Calculated properties

compound & space group & system & theory & remark & interatomic separation r(Hf-C) for the 3 C atoms closest to Hf [angstrom] & force constant k of the Hf–C stretch (3 nearest C atoms) [eV/Å²] & separation between hafnium and its 4th closest neighboring carbon atom [angstrom] & Hf–C stretching force constant for the 4th nearest C atom [eV/Å²] \\
\hline
cubic carbon (C) & No. 227 & substitutional Hf (Hf$_{\mathrm{C}}$), uncharged & PBEsol & from a small supercell, whose images affect the defect strongly & 1.87 & 37.8 & 2.10 & 16.8 \\
4H-silicon carbide & No. 186 & Hf at the Si position (Hf$_{\mathrm{Si}}$), 4H, Si(k) site, neutral charge state & HSE06 & from a small supercell, whose images affect the defect strongly & 2.07 & 16.2 & 2.11 & 13.9 \\